With r2SCAN, we obtain for InGaZnO4 (R3m) with Ti on 25% of the Zn sites (3.1×10²¹ cm⁻³) (crystal with Ga and Zn in separate layers, periodic array of neutral dopants, at the undoped r2SCAN lattice, site symmetry m, no spin-orbit coupling) (remark: not checked against measurements; another form is close in energy, and other methods may prefer it; the valence band edge is ill-defined) a centroid of the third-lowest spin-majority Ti d resonance in the CB relative to E$_{VBM}$ of 5.18 eV, a bottom of the third-lowest majority-spin Ti d level in the conduction band (above the valence band edge) of 4.70 eV, a top of the third-lowest majority-spin Ti d level in the conduction band (above the valence band edge) of 6.32 eV, an occupancy of the third-lowest spin-majority Ti-derived d level within the CB of 0.0 % and a share on Ti of the third-lowest majority-spin Ti d level in the conduction band of 60 %.